1. niobium disulfide, free-standing 2D crystal: AM05 work function 6.1 eV
2. niobium diselenide, free-standing 2D crystal: rev-vdW-DF2 work function 5.7 eV
3. VSnSe<sub>4</sub>, free-standing 2D crystal: WC work function 5.4 eV
4. HfSeTe, free-standing 2D crystal: PBEsol+SOC (remark: doubtful) work function 4.8 eV
5. WReSSe<sub>3</sub>, free-standing 2D crystal: DFT (PBE) (remark: doubtful) work function 4.0 eV
6. Re2S3Se, sheet: DFT (r2SCAN) (remark: doubtful) work function 4.7 eV
7. TiSSe, free-standing 2D crystal: DFT (PBE) (remark: doubtful) work function 5.5 eV
8. WReO6, sheet, +1.2% biaxial strain in its plane: DFT (PBE) (remark: doubtful) work function 5.7 eV
9. SnHgTeSe, sheet, -0.75% uniaxial strain in its plane, at right angles to a shortest lattice vector: DFT (LDA) (remark: doubtful) work function 4.9 eV
10. CdGeSe<sub>3</sub>, free-standing 2D crystal: DFT (PBEsol) (remark: doubtful) work function 6.1 eV
11. ZrSnSe<sub>2</sub>Te<sub>2</sub>, free-standing 2D crystal, uniaxially strained by +1.2% along a shortest lattice vector: DFT (PBEsol) work function 5.4 eV
12. TaAsCl, free-standing 2D crystal, uniaxially strained by +3.2% along a shortest lattice vector: DFT (r2SCAN) (remark: doubtful: the cells may differ in a second way, such as a distortion that only some of them made, so their differences needn't come from the stated change) work function 5.4 eV
13. NbW<sub>2</sub>S<sub>6</sub>, free-standing 2D crystal: DFT (PBEsol) work function 5.8 eV
14. CuMgAsBr, sheet: DFT (PBE) (remark: doubtful) work function 5.2 eV
15. MoSSe, free-standing 2D crystal: DFT (PBE) work function 5.3 eV
16. MgCuCl<sub>4</sub>, free-standing 2D crystal: DFT (PBEsol) work function 6.5 eV